Calculated properties

Q: What does r²SCAN give for monoclinic Mn3Fe5As4 [#6]?
A: The formation energy is -0.2 eV per atom.

Q: What does HSEsol give for AgAlGeTe4 [I-4]?
A: The formation energy is -0.3 eV per atom.

Task: estimate the r²SCAN result for rhombohedral LaInO3 [#161].
Answer: formation energy -2.8 eV per atom

Q: What does r²SCAN+U give for ferberite (FeWO4) [#13]?
A: The magnetic moment is 0.0 μB per atom.

Q: What does r²SCAN+rVV10 give for monoclinic Cu2TiBr6 [#12]?
A: The formation energy is -0.9 eV per atom.

Q: What does HSE give for Lu2NbO5F [P2/c]?
A: The formation energy is -3.5 eV per atom.

Q: What does r²SCAN+rVV10 give for SrBe(OH)4 [C2]?
A: The formation energy is -1.9 eV per atom.

Task: estimate the r²SCAN+rVV10 result for rhombohedral LuYCl6 [#148].
Answer: magnetic moment 0.0 μB per atom